LAK on r2SCAN geometries predicts that an O atom (bonded to 1 In and 2 Ga; 3.02 Å from the defect) at interstitial H (charge -1; as H on metal; nearest metals Ga at 1.6 Å, Zn at 1.8 Å, Ga at 3.1 Å, In at 3.2 Å and Ga at 3.3 Å) in In-Ga-Zn oxide (amorphous, 1:3:2 metal atomic ratio) (remark: such values missed their lab check; a learned potential made the glass; usually not the lowest form at this charge) has a C_Q(¹⁷O) of 4.26 MHz. HSE06 on r2SCAN geometries predicts that an O atom (bonded to 2 In and 1 Ga; 2.88 Å from the defect) at interstitial H (charge -1; as H on metal; nearest metals In at 1.9 Å, In at 2.0 Å, In at 2.3 Å, Ga at 3.2 Å and In at 3.3 Å) in amorphous indium-gallium oxide (2:1 In:Ga) (remark: such values missed their lab check; a learned potential made the glass; usually not the lowest form at this charge) has a C_Q(¹⁷O) of 6.49 MHz. HSE06 on r2SCAN geometries gives an O atom (bonded to 2 In and 2 Ga; 3.97 Å from the defect) at an O vacancy with one H 2.3 Å away (charge -1; as H on metal; the missing O was bonded to 1 In, 2 Ga and 1 Zn; the metals nearest to the vacant site are Ga at 1.6 Å, In at 1.7 Å, Ga at 2.5 Å, Zn at 2.6 Å and In at 3.7 Å) in In-Ga-Zn oxide (amorphous, 1:2:1 metal atomic ratio) (remark: such values missed their lab check; a learned potential made the glass; metals trap two of the electrons, and in HSE06 such forms are almost never as stable as charge +1; the sign means little, as η is near 1) a C_Q(¹⁷O) of 2.68 MHz. r2SCAN predicts that an O atom (neighbours Ga at 1.85 Å (which has 5 O), Ga at 1.89 Å (4 O), Ga at 1.90 Å (5 O); 2.39 Å from the defect) at an O vacancy (charge +2; the missing O was bonded to 4 Ga; nearest metals Ga at 2.0 Å, Ga at 2.1 Å, Ga at 2.5 Å, Ga at 2.7 Å and Ga at 3.1 Å) in amorphous Ga₂O₃ (remark: such values missed their lab check; a learned potential made the glass) has a C_Q(¹⁷O) of 5.69 MHz and an asymmetry parameter η of the electric field gradient tensor of 0.09. LAK on r2SCAN geometries gives an O atom (bonded to 1 Ga and 2 Zn at 1.81 to 1.93 Å) in amorphous gallium-zinc oxide (1:5 Ga:Zn) (defect-free, melt-quenched sample 7) (remark: such values missed their lab check; a learned potential made the glass) a C_Q(¹⁷O) of 3.52 MHz. LAK on r2SCAN geometries gives an O atom (bonded to 3 In and 1 Zn; 4.00 Å from the defect) at an O vacancy holding one H (charge -1; as H on metal; the missing O was bonded to 4 In; nearest metals In at 1.8 Å, In at 1.9 Å, In at 2.1 Å, In at 2.8 Å and Ga at 3.7 Å) in In-Ga-Zn oxide (amorphous, 5:1:3 metal atomic ratio) (remark: such values missed their lab check; a learned potential made the glass; it may ionize in a larger cell; metals trap two of the electrons, and in HSE06 such forms are almost never as stable as charge +1) a C_Q(¹⁷O) of 2.12 MHz. r2SCAN gives an O atom (bonded to 3 In and 1 Ga; 3.14 Å from the defect) at interstitial H (charge +1; as a hydroxyl; nearest metals Zn at 2.3 Å, In at 2.4 Å, In at 2.6 Å, In at 2.7 Å and In at 3.5 Å) in In-Ga-Zn oxide (amorphous, 3:2:1 metal atomic ratio) (remark: such values missed their lab check; a learned potential made the glass) a C_Q(¹⁷O) of -2.90 MHz and an asymmetry parameter η of the electric field gradient tensor of 0.32. LAK on r2SCAN geometries predicts that an O atom (bonded to 3 In at 2.11 to 2.13 Å) in In-Ga-Zn oxide (amorphous, 3:1:1 metal atomic ratio) (defect-free, melt-quenched sample 8) (remark: such values missed their lab check; a learned potential made the glass) has a C_Q(¹⁷O) of 4.43 MHz. HSE06 on r2SCAN geometries predicts that an O atom (neighbours In at 2.09 Å (which has 5 O), In at 2.21 Å (5 O), In at 2.25 Å (5 O), In at 2.29 Å (6 O); 2.47 Å from the defect) at an O vacancy with one H 3.4 Å away (charge -1; as H on metal; the missing O was bonded to 3 In and 1 Zn; the metals nearest to the vacant site are In at 1.7 Å, In at 2.0 Å, In at 2.4 Å, In at 2.5 Å and Zn at 3.7 Å) in amorphous In-Zn oxide (In:Zn = 5:1) (remark: such values missed their lab check; a learned potential made the glass; the structure isn't a minimum in HSE06; it may ionize in a larger cell; metals trap two of the electrons, and in HSE06 such forms are almost never as stable as charge +1; the sign means little, as η is near 1) has a C_Q(¹⁷O) of -0.89 MHz and an asymmetry parameter η of the electric field gradient tensor of 0.91. LAK on r2SCAN geometries gives an O atom (bonded to 2 Ga and 1 Zn at 1.81 to 1.95 Å) (the higher in coupling of 2 such) in amorphous gallium-zinc oxide (1:1 Ga:Zn) (defect-free, melt-quenched sample 7) (remark: such values missed their lab check; a learned potential made the glass) a C_Q(¹⁷O) of 4.75 MHz. HSE06 on r2SCAN geometries predicts that an O atom (bonded to 4 In; 3.67 Å from the defect) at an O vacancy holding two H (charge +2; as one H on metal and a hydroxyl; the missing O was bonded to 2 In and 2 Ga; nearest metals Ga at 1.8 Å, In at 2.4 Å, Ga at 2.4 Å, In at 2.4 Å and Ga at 3.4 Å) in amorphous indium-gallium oxide (3:1 In:Ga) (remark: such values missed their lab check; a learned potential made the glass; the sign means little, as η is near 1) has a C_Q(¹⁷O) of 1.99 MHz. LAK on r2SCAN geometries predicts that an O atom (bonded to 4 In; 2.67 Å from the defect) at an O vacancy holding one H (charge -1; as H on metal; the missing O was bonded to 3 In and 1 Zn; nearest metals In at 1.9 Å, In at 2.1 Å, In at 2.6 Å, Zn at 2.7 Å and In at 2.9 Å) in amorphous In-Zn oxide (In:Zn = 2:1) (remark: such values missed their lab check; a learned potential made the glass; it may ionize in a larger cell; metals trap two of the electrons, and in HSE06 such forms are almost never as stable as charge +1) has a C_Q(¹⁷O) of -1.31 MHz. LAK on r2SCAN geometries gives an O atom (bonded to 1 In and 2 Ga; 3.22 Å from the defect) at interstitial H (charge -1; as H on metal; nearest metals In at 1.8 Å, Ga at 1.9 Å, Ga at 2.6 Å, In at 2.7 Å and Ga at 3.2 Å) in amorphous indium-gallium oxide (1:2 In:Ga) (remark: such values missed their lab check; a learned potential made the glass; usually not the lowest form at this charge) a C_Q(¹⁷O) of 3.73 MHz. LAK on r2SCAN geometries gives an O atom (bonded to 2 In and 1 Ga; 3.16 Å from the defect) at interstitial H (charge +1; as a hydroxyl; nearest metals Zn at 2.4 Å, Zn at 2.5 Å, In at 2.6 Å, Ga at 2.6 Å and Ga at 2.8 Å) in In-Ga-Zn oxide (amorphous, 4:1:1 metal atomic ratio) (remark: such values missed their lab check; a learned potential made the glass) a C_Q(¹⁷O) of 4.80 MHz. LAK on r2SCAN geometries gives an O atom (bonded to 1 In and 3 Ga; 2.91 Å from the defect) at an O vacancy holding one H (charge -1; as H on metal; the missing O was bonded to 2 In and 2 Ga; nearest metals Ga at 2.3 Å, In at 2.3 Å, Ga at 2.5 Å, In at 2.7 Å and Ga at 2.8 Å) in amorphous In-Ga oxide (In:Ga = 1:1) (remark: such values missed their lab check; a learned potential made the glass; it may ionize in a larger cell; metals trap two of the electrons, and in HSE06 such forms are almost never as stable as charge +1) a C_Q(¹⁷O) of 2.00 MHz. r2SCAN predicts that an O atom (bonded to 4 Zn; 3.05 Å from the defect) at an O vacancy (charge +2; the missing O was bonded to 2 In and 2 Zn; nearest metals Zn at 2.2 Å, In at 2.5 Å, Zn at 2.6 Å, In at 2.6 Å and Zn at 3.3 Å) in amorphous indium-zinc oxide (1:2 In:Zn) (remark: such values missed their lab check; a learned potential made the glass) has a C_Q(¹⁷O) of -3.05 MHz and an asymmetry parameter η of the electric field gradient tensor of 0.76. r2SCAN predicts that an O atom (bonded to 1 Ga and 2 Zn; 3.88 Å from the defect) at an O vacancy holding two H (charge +2; as one H on metal and a hydroxyl; the missing O was bonded to 3 In and 1 Zn; nearest metals In at 2.1 Å, In at 2.1 Å, Zn at 2.5 Å, In at 2.6 Å and Zn at 3.2 Å) in In-Ga-Zn oxide (amorphous, 2:1:3 metal atomic ratio) (remark: such values missed their lab check; a learned potential made the glass) has a C_Q(¹⁷O) of 4.22 MHz and an asymmetry parameter η of the electric field gradient tensor of 0.69. HSE06 on r2SCAN geometries gives an O atom (bonded to 3 In; 2.64 Å from the defect) at an O vacancy holding one H (charge -1; as H on metal; the missing O was bonded to 3 In; nearest metals In at 1.7 Å, In at 1.9 Å, In at 2.2 Å, In at 3.3 Å and In at 3.7 Å) in amorphous In2O3 (remark: such values missed their lab check; a learned potential made the glass; the structure isn't a minimum in HSE06; it may ionize in a larger cell; metals trap two of the electrons, and in HSE06 such forms are almost never as stable as charge +1) a C_Q(¹⁷O) of 4.64 MHz. LAK on r2SCAN geometries gives an O atom (bonded to 3 In at 2.07 to 2.19 Å) in In-Ga-Zn oxide (amorphous, 10:1:1 metal atomic ratio) (defect-free, melt-quenched sample 5) (remark: such values missed their lab check; a learned potential made the glass) a C_Q(¹⁷O) of 4.69 MHz. r2SCAN gives an O atom (bonded to 2 Ga and 1 Zn; 3.78 Å from the defect) at interstitial H (charge -1; as H on metal; nearest metals Ga at 1.6 Å, Ga at 2.7 Å, Ga at 3.2 Å, Ga at 3.2 Å and Zn at 3.4 Å) in amorphous gallium-zinc oxide (5:1 Ga:Zn) (remark: such values missed their lab check; a learned potential made the glass; usually not the lowest form at this charge; includes a lasting rearrangement of the glass) a C_Q(¹⁷O) of 4.78 MHz and an asymmetry parameter η of the electric field gradient tensor of 0.56. LAK on r2SCAN geometries predicts that an O atom (bonded to 1 Ga and 2 Zn; to 1 Ga and 3 Zn without the defect; 3.25 Å from the defect) at two interstitial H from a split H2 (charge 0; as one H on metal and a hydroxyl; the metals nearest to either H are Zn at 1.7 Å, Zn at 1.8 Å, Ga at 2.3 Å, Zn at 2.5 Å and In at 2.7 Å) in amorphous In-Ga-Zn oxide (In:Ga:Zn = 1:3:6) (remark: such values missed their lab check; a learned potential made the glass) has a C_Q(¹⁷O) of 4.17 MHz. r2SCAN gives an O atom (bonded to 2 Ga and 1 Zn; to 2 Ga and 2 Zn without the defect; 2.27 Å from the defect) at an O vacancy holding two H (charge 0; as two H on metals; the missing O was bonded to 1 In, 2 Ga and 1 Zn; nearest metals Ga at 1.7 Å, Zn at 1.8 Å, In at 2.2 Å, Ga at 3.1 Å and In at 3.7 Å) in In-Ga-Zn oxide (amorphous, 2:1:1 metal atomic ratio) (remark: such values missed their lab check; a learned potential made the glass) a C_Q(¹⁷O) of 4.95 MHz and an asymmetry parameter η of the electric field gradient tensor of 0.54. LAK on r2SCAN geometries predicts that an O atom (bonded to 2 Ga and 1 Zn; 2.53 Å from the defect) at an O vacancy holding two H (charge +2; as one H on metal and a hydroxyl; the missing O was bonded to 2 Ga and 1 Zn; nearest metals Ga at 1.8 Å, Ga at 1.9 Å, Zn at 2.6 Å, Ga at 2.9 Å and Ga at 3.7 Å) in In-Ga-Zn oxide (amorphous, 1:4:1 metal atomic ratio) (remark: such values missed their lab check; a learned potential made the glass) has a C_Q(¹⁷O) of 4.98 MHz. r2SCAN predicts that an O atom (bonded to 1 In and 2 Ga; 3.79 Å from the defect) at interstitial H (charge -1; as a hydroxyl; nearest metals Ga at 2.5 Å, In at 2.7 Å, In at 2.8 Å, In at 3.0 Å and Ga at 3.0 Å) in In-Ga-Zn oxide (amorphous, 2:3:1 metal atomic ratio) (remark: such values missed their lab check; a learned potential made the glass; it may ionize in a larger cell; metals trap two of the electrons, and in HSE06 such forms are almost never as stable as charge +1) has a C_Q(¹⁷O) of 3.68 MHz and an asymmetry parameter η of the electric field gradient tensor of 0.61. r2SCAN with semicore states predicts that an O atom (bonded to 3 Ga at 1.89 to 1.92 Å) in amorphous gallium-zinc oxide (2:1 Ga:Zn) (defect-free, melt-quenched sample 3) (remark: such values missed their lab check; a learned potential made the glass) has a C_Q(¹⁷O) of 5.96 MHz. r2SCAN predicts that an O atom (bonded to 2 In and 1 Zn; 3.79 Å from the defect) at an O vacancy with one H 3.4 Å away (charge -1; as H on metal; the missing O was bonded to 2 Ga and 2 Zn; the metals nearest to the vacant site are Zn at 1.3 Å, Zn at 1.6 Å, Ga at 2.3 Å, In at 2.8 Å and Ga at 3.2 Å) in a-InGaZnO₄ obtained at a quenching rate of 3 K ps⁻¹ (remark: such values missed their lab check; a learned potential made the glass; it may ionize in a larger cell; metals trap two of the electrons, and in HSE06 such forms are almost never as stable as charge +1) has a C_Q(¹⁷O) of 4.74 MHz and an asymmetry parameter η of the electric field gradient tensor of 0.84. HSE06 on r2SCAN geometries predicts that an O atom (bonded to 3 In and 1 Ga; 2.83 Å from the defect) at interstitial H (charge -1; as H on metal; nearest metals In at 1.8 Å, In at 1.9 Å, In at 2.8 Å, Ga at 3.1 Å and In at 3.5 Å) in In-Ga-Zn oxide (amorphous, 5:1:6 metal atomic ratio) (remark: such values missed their lab check; a learned potential made the glass; usually not the lowest form at this charge; includes a lasting rearrangement of the glass) has a C_Q(¹⁷O) of -1.66 MHz. r2SCAN predicts that an O atom (bonded to 1 Ga and 2 Zn; 2.87 Å from the defect) at an O vacancy holding one H (charge -1; as H on metal; the missing O was bonded to 1 Ga and 2 Zn; nearest metals Zn at 1.6 Å, Ga at 1.7 Å, Zn at 2.1 Å, Zn at 3.2 Å and Ga at 3.3 Å) in In-Ga-Zn oxide (amorphous, 1:1:2 metal atomic ratio) (remark: such values missed their lab check; a learned potential made the glass; it may ionize in a larger cell; metals trap two of the electrons, and in HSE06 such forms are almost never as stable as charge +1) has a C_Q(¹⁷O) of 3.89 MHz and an asymmetry parameter η of the electric field gradient tensor of 0.51. LAK on r2SCAN geometries predicts that an O atom (bonded to 1 In and 3 Zn; 3.01 Å from the defect) at interstitial H (charge -1; as a hydroxyl; nearest metals Zn at 2.4 Å, Zn at 2.4 Å, Zn at 2.5 Å, Zn at 2.6 Å and Zn at 2.6 Å) in amorphous indium-zinc oxide (1:5 In:Zn) (remark: such values missed their lab check; a learned potential made the glass; it may ionize in a larger cell; metals trap two of the electrons, and in HSE06 such forms are almost never as stable as charge +1; includes a lasting rearrangement of the glass) has a C_Q(¹⁷O) of -2.20 MHz. LAK on r2SCAN geometries predicts that an O atom (bonded to 3 In and 1 Zn; 3.23 Å from the defect) at an O vacancy with one H 4.4 Å away (charge -1; as H on metal; the missing O was bonded to 3 In; the metals nearest to the vacant site are In at 1.5 Å, In at 2.2 Å, Ga at 2.5 Å, In at 2.7 Å and In at 3.5 Å) in amorphous In-Ga-Zn oxide (In:Ga:Zn = 3:1:2) (remark: such values missed their lab check; a learned potential made the glass; it may ionize in a larger cell; metals trap two of the electrons, and in HSE06 such forms are almost never as stable as charge +1; includes a lasting rearrangement of the glass) has a C_Q(¹⁷O) of 2.42 MHz.